First-principles data

According to GGA-PBEsol, ZrSi2 (zirconium disilicide) in Fddd (on the lattice of TiSi2) has a N(E) within ~0.2 eV of E_F of 0.316 states/eV per atom. According to GGA-PBEsol, L12 Ni3Fe in Pm-3m (+2.4% biaxial strain in the (001) plane, other dimensions held) has a N(E) within ~0.2 eV of E_F of 0.769 states/eV per atom, an avg. Fermi velocity v_F of 3.132 10⁵ m/s, a spin polarization near the Fermi level of -60.56 %, a largest on-site spin moment of 2.889 μB, an E_strained − E_unstrained of 17.14 meV/atom and an average in-plane stress (tensile positive) of 10.33 GPa. When unstrained Fe0.25Ni0.75 (Pm-3m) is measured, the ordered moment is 3.1 μB (single crystal, for Fe, 300 K, atomically ordered, neutron scattering). According to r2SCAN+rVV10, Pt3S2Se4 in C2/m (-2.4% uniaxial strain along [010]) has a N(E) within ~0.2 eV of E_F of 0.108 states/eV per atom. According to LDA, ordered Zr0.25Ti0.75Si0.75Ge0.25 in Pm (-2.4% biaxial strain in the (001) plane) has a N(E) within ~0.2 eV of E_F of 0.332 states/eV per atom. At the PW91 level, ZnSiN2 (zinc silicon nitride) in P-6m2 shows a N(E) within ~0.2 eV of E_F of 0.280 states/eV per atom and an avg. Fermi velocity v_F of 4.849 10⁵ m/s. According to GGA-PBE, LaYTe6 in Amm2 (+2.4% biaxial strain in the (001) plane, other dimensions held) (remark: doubtful) has a N(E) within ~0.2 eV of E_F of 0.318 states/eV per atom. At the GGA-PBEsol level, Nb3V2N5 in Amm2 (+2% biaxial strain in the (100) plane) shows a N(E) within ~0.2 eV of E_F of 0.171 states/eV per atom, an E_strained − E_unstrained of 17.82 meV/atom and an average in-plane stress (tensile positive) of 14.36 GPa. According to RPBE, Ga2AlAsSb2 in I-4m2 (remark: doubtful: the k-mesh, or the interpolation on it, may be too coarse) has a N(E) within ~0.2 eV of E_F of 0.390 states/eV per atom. According to LDA, Cu3Au-type TiPt3 (remark: doubtful) has a N(E) within ~0.2 eV of E_F of 0.396 states/eV per atom. According to WC, PbSnAs2 in P-6m2 (remark: doubtful) has a N(E) within ~0.2 eV of E_F of 0.236 states/eV per atom. At the GGA-PBE level, TiMo2Si6 in C222 shows a N(E) within ~0.2 eV of E_F of 0.386 states/eV per atom. According to r²SCAN, AgAu3Se2 in R-3m has a N(E) within ~0.2 eV of E_F of 0.456 states/eV per atom.